Ba2OP2Sr2(100) surface (I4/mmm), 4.8 Å thick / HSE06 (remark: doubtful: it includes the strain energy of another functional's geometry) / surface energy: 0.55 J/m2
Al4As3GaSb2(100) surface (I-4m2), 8.3 Å thick / PET-MAD-S 1.6 (machine-learned potential) / surface energy: 0.69 J/m2
Rb2CuAuCl6 (I4/mmm), (100) surface, 3.5 Å film / PBEsol / surface energy: 0.16 J/m2
As2Ga5N2P(11-20) surface (R3m), 3.6 Å thick / PET-OMat-S (machine-learned potential) / surface energy: 0.16 J/m2